Task: estimate the r2SCAN+rVV10 result for Er2O2(SeO4) (I4_1/acd) (remark: 4f moments left out).
Answer: net magnetization 0.0 μB/atom

Q: What does r2SCAN give for LaAu3C3 (P2_1/m)?
A: The net magnetization is 0.0 μB/atom.

Q: What does r2SCAN give for BaVSe4 (P21/c)?
A: The net magnetization is 0.0 μB/atom.

Q: What does r2SCAN give for ZrMnFe (P3m1)?
A: The net magnetization is 0.0 μB/atom.

Q: What does r2SCAN+rVV10 give for Bi2Sb2PoTe2 (R-3m)?
A: The net magnetization is 0.0 μB/atom.

Task: estimate the r2SCAN+rVV10 result for ZnPtS2 (R-3).
Answer: net magnetization 0.0 μB/atom

Q: What does HSEsol give for orthorhombic stannous tungstate?
A: The net magnetization is 0.0 μB/atom.

Q: What does r2SCAN give for TaWRe (I4mm)?
A: The net magnetization is 0.0 μB/atom.